formula & symmetry & theory & result \\
\hline
NaMn₂AlO₆ & C2/m & HSE06 hybrid DFT & calculated smallest direct band-gap energy E_g,dir 3.65 eV \\
IrVO₄ & Pnc2 & HSE06 hybrid DFT & calculated smallest direct band-gap energy E_g,dir 0.87 eV \\
MnCN₂ & P6₃/mmc & HSE06 hybrid DFT & calculated smallest direct band-gap energy E_g,dir 3.95 eV; mass per unit volume 3.39 g/cm3 \\
Cs₂Mn₂V₃O₁₁ & Cm & r2SCAN+U & calculated smallest direct band-gap energy E_g,dir 1.80 eV \\
SrZnCl₄ & I4₁/a & DFT (PBE) & calculated smallest direct band-gap energy E_g,dir 4.30 eV \\
LiOH·2H₂O & Fdd2 & HSE06 hybrid DFT & calculated smallest direct band-gap energy E_g,dir 6.63 eV \\
MnIn₃P₃Se & R3m & HSE06 hybrid DFT & calculated smallest direct band-gap energy E_g,dir 1.43 eV \\
CsHSe & P4/nmm & HSE06 hybrid DFT & calculated smallest direct band-gap energy E_g,dir 3.51 eV \\
KPdCrF₆ & R3 & r2SCAN+U & calculated smallest direct band-gap energy E_g,dir 2.32 eV \\
NaLuTe2 & I41/amd & HSE06 hybrid DFT & calculated smallest direct band-gap energy E_g,dir 1.79 eV \\
Cs₂CuP & Cmcm & HSE06 hybrid DFT & calculated smallest direct band-gap energy E_g,dir 1.84 eV \\
LaZrI₆ & P2/m & HSE06 hybrid DFT & calculated smallest direct band-gap energy E_g,dir 1.12 eV \\